DFT results

| Crystal | Symmetry | Case | Theory | Remark | Energy of substitution [eV] |
|---|---|---|---|---|---|
| rhombohedral CrFeY$_{2}$ | No. 160 | Cr-site Ni (NiCr), substituted fraction x = 1/7 | mBEEF | doubtful: it includes the strain energy of another functional's geometry | -0.9 |
| monoclinic ordered GeS$_{0.25}$Te$_{0.75}$ | No. 8 | Te-site Sb (SbTe) (site 1 of 4), substituted fraction x = 1/12 | LAK | doubtful: it includes the strain energy of another functional's geometry | 0.6 |
| trigonal B$_{2}$Hf | No. 164 | Hf-site Mg (MgHf), substituted fraction x = 1/18 | r²SCAN | - | 2.8 |
| rhombohedral Ta$_{4}$W$_{3}$ | No. 166 | Ta-site Sc (ScTa) (next to 5 Ta and 3 W), substituted fraction x = 1/16 | PBEsol | - | 1.0 |
| orthorhombic CuGeO$_{3}$ | No. 51 | Cu-site Al (AlCu), substituted fraction x = 1/8 | r2SCAN+D3(BJ)-ATM | not the ground state | -5.0 |
| orthorhombic Al$_{3}$Ti$_{4}$ | No. 65 | Al-site Si (SiAl), substituted fraction x = 1/12 | PET-OMAD-S (machine-learned potential) | - | -0.8 |
| rhombohedral BeTe$_{5}$Zn$_{4}$ | No. 160 | Zn-site Bi (BiZn) (site 3 of 4), substituted fraction x = 1/16 | r2SCAN+D3(BJ) | - | 3.1 |
| cubic Mg$_{2}$O$_{4}$Si | No. 227 | Mg-site Pb (PbMg), substituted fraction x = 1/8 | BEEF-vdW | doubtful: it includes the strain energy of another functional's geometry | 6.7 |
| rhombohedral GeTe | - | Ge-site In (InGe), substituted fraction x = 1/27 | r²SCAN | doubtful | -0.5 |
| orthorhombic MnS | No. 36 | S-site N (NS), substituted fraction x = 1/16 | HSE06 | doubtful: it includes the strain energy of another functional's geometry | 10.5 |
| tetragonal Al$_{4}$Ca$_{3}$Pd$_{4}$ | No. 121 | Pd-site Zn (ZnPd), substituted fraction x = 1/12 | MACE-MPA-0 (machine-learned potential) | - | 1.2 |
| triclinic BiIn$_{3}$Sn | No. 2 | Sn-site Pb (PbSn), substituted fraction x = 1/6 | PBEsol | - | 0.0 |
| tetragonal AlIr$_{3}$V$_{2}$ | No. 123 | Al-site Ga (Ga$_{Al}$), substituted fraction x = 1/4 | r2SCAN+SOC | - | 1.1 |
| Mo2SeTe3 | P1 | Cl substituting for Se (site 1 of 2), 1 in 4 | HSE06 | doubtful: it includes the strain energy of another functional's geometry | 0.9 |
| YInO3 | P63cm | C substituting for O (site 3 of 4), 1 in 18 | HSE06 | - | 8.7 |
| cubic C$_{4}$Hf$_{3}$V | No. 221 | Hf-site Mn (Mn$_{Hf}$), substituted fraction x = 1/12 | r²SCAN | - | 2.9 |